r2SCAN meta-GGA gives a Ti_{Ru}^{×} center in Ti2Ru in Cmcm (supercell of 36 atoms) a mean outward relaxation of the nearest neighbours around the defect of 0.057 Å and a maximum host-atom displacement Δr_max of 0.208 Å.
r2SCAN meta-GGA gives a V_{Cd}^{×} center (site 3 of 4) in MgCd4HgTe6 in Cm (supercell of 36 atoms) a mean outward relaxation of the nearest neighbours around the defect of -0.212 Å and a maximum host-atom displacement Δr_max of 0.234 Å.
r2SCAN meta-GGA predicts that a neutral Ca vacancy in K3CaHP2O8 in C2/m (60-atom cell) has a mean outward relaxation of the nearest neighbours around the defect of 0.198 Å and a maximum host-atom displacement Δr_max of 0.395 Å.
DFT (PBEsol) gives a V_{Sn}^{×} center in URuSn in P31m (supercell of 27 atoms) a mean outward relaxation of the nearest neighbours around the defect of -0.604 Å and a maximum host-atom displacement Δr_max of 1.922 Å.